Simulation summary

## La3YMn4Si4 (space group P4mm)
r2SCAN meta-GGA results
remark: metallic, and in good metals electrons carry most of the heat
bulk modulus divided by modulus of rigidity: 1.42
longitudinal wave velocity: 4.85 km/s
S-wave velocity V_S: 2.92 km/s
average sound velocity: 3.23 km/s
Debye temp.: 346 K
minimum phonon thermal conductivity: 0.77 W/m-K

## SrAu4Al2 (space group I4/mmm)
r2SCAN meta-GGA results
remark: metallic, and in good metals electrons carry most of the heat
bulk modulus divided by modulus of rigidity: 3.72
longitudinal wave velocity: 3.52 km/s
S-wave velocity V_S: 1.57 km/s
average sound velocity: 1.77 km/s
Debye temp.: 197 K
minimum phonon thermal conductivity: 0.52 W/m-K

## Ba3CaMg8 (space group R3m)
r2SCAN meta-GGA results
remark: metallic, and in good metals electrons carry most of the heat
bulk modulus divided by modulus of rigidity: 1.79
longitudinal wave velocity: 3.94 km/s
S-wave velocity V_S: 2.23 km/s
average sound velocity: 2.48 km/s
Debye temp.: 231 K
minimum phonon thermal conductivity: 0.46 W/m-K

## Ta4Nb3Ni6 (space group R-3m)
r2SCAN meta-GGA results
remark: metallic, and in good metals electrons carry most of the heat
bulk modulus divided by modulus of rigidity: 2.30
longitudinal wave velocity: 5.39 km/s
S-wave velocity V_S: 2.83 km/s
average sound velocity: 3.16 km/s
Debye temp.: 388 K
minimum phonon thermal conductivity: 1.0 W/m-K

## TmOsB4 (space group Pbam)
r2SCAN meta-GGA results
remark: metallic, and in good metals electrons carry most of the heat
bulk modulus divided by modulus of rigidity: 1.29
longitudinal wave velocity: 6.78 km/s
S-wave velocity V_S: 4.19 km/s
average sound velocity: 4.62 km/s
Debye temp.: 639 K
minimum phonon thermal conductivity: 1.8 W/m-K

## KSbI4 (space group C2/m)
r2SCAN+rVV10 results
bulk modulus divided by modulus of rigidity: 1.84
longitudinal wave velocity: 2.22 km/s
S-wave velocity V_S: 1.25 km/s
average sound velocity: 1.39 km/s
Debye temp.: 118 K
minimum phonon thermal conductivity: 0.22 W/m-K

## ScRhIrSn (space group I-4m2)
r2SCAN meta-GGA results
remark: metallic, and in good metals electrons carry most of the heat
bulk modulus divided by modulus of rigidity: 2.03
longitudinal wave velocity: 5.18 km/s
S-wave velocity V_S: 2.82 km/s
average sound velocity: 3.15 km/s
Debye temp.: 369 K
minimum phonon thermal conductivity: 0.93 W/m-K

## Ba2MnTaO6 (space group C2/c)
r2SCAN+U results
bulk modulus divided by modulus of rigidity: 1.74
longitudinal wave velocity: 5.90 km/s
S-wave velocity V_S: 3.37 km/s
average sound velocity: 3.74 km/s
Debye temp.: 469 K
minimum phonon thermal conductivity: 1.2 W/m-K

## Y3FeSi3 (space group C2/m)
r2SCAN meta-GGA results
remark: metallic, and in good metals electrons carry most of the heat
bulk modulus divided by modulus of rigidity: 1.35
longitudinal wave velocity: 6.17 km/s
S-wave velocity V_S: 3.77 km/s
average sound velocity: 4.16 km/s
Debye temp.: 455 K
minimum phonon thermal conductivity: 1.0 W/m-K

## Sr2MnS3 (space group Pnma)
r2SCAN meta-GGA results
bulk modulus divided by modulus of rigidity: 1.72
longitudinal wave velocity: 4.92 km/s
S-wave velocity V_S: 2.81 km/s
average sound velocity: 3.13 km/s
Debye temp.: 322 K
minimum phonon thermal conductivity: 0.70 W/m-K

## V3Mn4Si (space group R-3m)
r2SCAN meta-GGA results
remark: metallic, and in good metals electrons carry most of the heat
bulk modulus divided by modulus of rigidity: 1.28
longitudinal wave velocity: 6.10 km/s
S-wave velocity V_S: 3.77 km/s
average sound velocity: 4.16 km/s
Debye temp.: 525 K
minimum phonon thermal conductivity: 1.4 W/m-K

## YHfZr2P4 (space group P2/m)
r2SCAN meta-GGA results
remark: metallic, and in good metals electrons carry most of the heat
bulk modulus divided by modulus of rigidity: 1.65
longitudinal wave velocity: 6.15 km/s
S-wave velocity V_S: 3.56 km/s
average sound velocity: 3.95 km/s
Debye temp.: 439 K
minimum phonon thermal conductivity: 1.0 W/m-K

## La2Pt5Ga4 (space group Fmmm)
r2SCAN meta-GGA results
remark: metallic, and in good metals electrons carry most of the heat
bulk modulus divided by modulus of rigidity: 2.47
longitudinal wave velocity: 4.12 km/s
S-wave velocity V_S: 2.12 km/s
average sound velocity: 2.37 km/s
Debye temp.: 263 K
minimum phonon thermal conductivity: 0.64 W/m-K

## hexagonal Cs2NaFeF6 (space group R-3m)
r2SCAN+U results
bulk modulus divided by modulus of rigidity: 1.98
longitudinal wave velocity: 3.82 km/s
S-wave velocity V_S: 2.10 km/s
average sound velocity: 2.34 km/s
Debye temp.: 270 K
minimum phonon thermal conductivity: 0.67 W/m-K

## LiP5 (space group Pna2_1)
r2SCAN meta-GGA results
bulk modulus divided by modulus of rigidity: 1.50
longitudinal wave velocity: 5.69 km/s
S-wave velocity V_S: 3.38 km/s
average sound velocity: 3.74 km/s
Debye temp.: 416 K
minimum phonon thermal conductivity: 0.96 W/m-K

## Nb6AlSn (space group Amm2)
r2SCAN meta-GGA results
remark: metallic, and in good metals electrons carry most of the heat
bulk modulus divided by modulus of rigidity: 2.43
longitudinal wave velocity: 5.65 km/s
S-wave velocity V_S: 2.91 km/s
average sound velocity: 3.26 km/s
Debye temp.: 370 K
minimum phonon thermal conductivity: 0.93 W/m-K